Computed values

monoclinic scandium indium aluminum nitride (ScInAl₄N₆) [Cm, monoclinic], biaxially strained by -1.5% in the (010) plane by PBEsol -> E(ε) − E(0) 5.189 meV/atom, average of the two in-plane principal stresses (tension taken as positive) -4.321 GPa